Computed values

When Be$_2$BO$_2$(BO$_3$) (space group Ima2) is calculated with r2SCAN, the magnetization M is 0.00 μB/atom.
When the potassium indium niobium oxide K$_2$InNbO$_5$ (space group Ima2) is calculated with r2SCAN, the magnetization M is 0.00 μB/atom.
When the hafnium zinc nitride Hf$_3$Zn$_3$N (space group Fd$\bar{3}$m) is calculated with r2SCAN, the magnetization M is 0.00 μB/atom.
When the mercury zinc selenide HgZnSe$_2$ (space group I$\bar{4}$2d) is calculated with r2SCAN+rVV10, the magnetization M is 0.00 μB/atom.